First-principles data

DFT-HSE06 gives interstitial H near the a-ZrO₂/a-Al₂O₃ interface (1.4 Å into the amorphous Al2O3 from interface 2, bonded to 1 O at charge +1, bonded to 1 Zr at charge -1) (remark: one site in one model; shallow levels aren't counted; includes a wider rearrangement of the stack; its depth differs with its charge) a stable charge state q at EF = EV (amorphous ZrO₂) of 1 e and a most stable charge state when EF lies at the CBM of a-ZrO₂ of -1 e.